First-principles data

* hexagonal lanthanum oxide (P-3m1, trigonal), Si_La-Y_La, charge 0, spin 1/2, about Cs symmetry, nucleus: La with 7 O at 2.37 to 2.75 Å, 7.0 Å from the atom with the most spin: r2SCAN on HSE06 geometries (remark: this charge is never the stable one; the isotropic part lacks core polarization) isotropic hyperfine constant a_iso of ¹³⁹La 11.4 MHz, anisotropic ¹³⁹La hyperfine coupling constant b (A∥ = a + 2b) -0.32 MHz